Simulation summary

SrMnInBr5 (C2/c) by r2SCAN+U+rVV10 => net magnetic moment 0.0 μB per atom
CrOF (Pmmn) by r2SCAN+U+rVV10 => net magnetic moment 0.0 μB per atom
LiNpO2(AsO4) (P-1) by r²SCAN => net magnetic moment 0.1 μB per atom
Sr3ZnN (Pm-3m) by r2SCAN+rVV10 => net magnetic moment 0.0 μB per atom